- RuAl2 [I4/mmm], -0.5% [100] uniaxial strain: MACE-MPA-0 (machine-learned potential) energy relative to the unstrained cell 0.220 meV/atom, uniaxial stress, positive in tension -1.037 GPa
- MgY2CrO6 [P2_1/c]: PBE+U net magnetic moment 0.20 μB per atom